{"compound": "zinc-blende ZnS", "system": "(001) plane strained biaxially by +2.4%", "method": "GGA-PBEsol", "remark": "doubtful", "mean in-plane stress, positive in tension [GPa]": 1.851}
{"compound": "zinc-blende ZnTe", "system": "(001) plane strained biaxially by +1%", "method": "GGA-PBEsol", "remark": "doubtful", "mean in-plane stress, positive in tension [GPa]": 0.533}